Sb (P4/mmm)
functional: WC
remark: doubtful: it includes the strain energy of another functional's geometry
total energy with respect to the I41/amd structure: -68.13 meV atom⁻¹

Al3As2Sb (Cm)
functional: PET-OMAD-S (machine-learned potential)
G_Hill: 32.81 GPa
E_Hill: 83.33 GPa
Poisson's ratio ν_H in the Hill approximation: 0.270
Vickers hardness (empirical model): 4.955 GPa
longitudinal wave velocity of the polycrystalline aggregate: 5.151 km s⁻¹
transverse sound velocity v_t of the polycrystalline aggregate: 2.892 km s⁻¹

BiAsSe2Te (R3m)
functional: PET-MAD-S 1.6+D3(BJ) (machine-learned potential)
K_0: 37 GPa

ordered Mg0.5Cd0.5Se (P3m1), with the lattice vectors of MgCdS2
functional: PBE+D3(BJ)
calculated band gap: 2.0 eV

Pt3IrSi4 (Pm)
functional: DFT-LDA
average volume per atom: 14 Å³ per atom

SiC3 (P-4m2), +1.5% equibiaxial strain in (001)
functional: DFT (PBEsol)
calculated band gap: 1.4 eV

rhombohedral GaLaO3 (R-3c), uniaxially strained by +0.75% along [0001]
functional: PET-OMat-S (machine-learned potential)
E(ε) − E(0): 0.520 meV atom⁻¹
uniaxial tensile stress (negative in compression): 1.776 GPa

SrSnO2 (P4mm)
functional: SevenNet-l3i5+D3(BJ) (machine-learned potential)
remark: doubtful: it relaxed to a cell whose proportions differ from the given one's by over 8%
lowest q = 0 optical phonon frequency ν_opt (minus sign if imaginary): 120.7 1/cm

ordered Mg0.25Zn0.75O (Pm-3m)
functional: SevenNet-0 (machine-learned potential)
formation energy: -1.7 eV per atom

MnCd2Ge (P-42m)
functional: DFT (PBE)
length of lattice vector a: 5.972 Å
lattice constant c: 8.659 Å

HgCdSTe (Pmm2), +0.5% equibiaxial strain in (001)
functional: Stillinger-Weber (force field)
E(ε) − E(0): 0.270 meV atom⁻¹
mean in-plane stress (negative in compression): 0.298 GPa

NbTaK2O6 (R3m), +2.25% equibiaxial strain in (0001)
functional: DFT (PBE)
electron band mass: 0.95 mₑ